{"formula": "RbKS5", "sg": "Cm, no. 8", "case": "at 1.5 GPa", "xc": "r2SCAN", "distance from rubidium to the furthest atom in its first coordination sphere [Å]": 3.607, "volumetric change [%]": -12.13}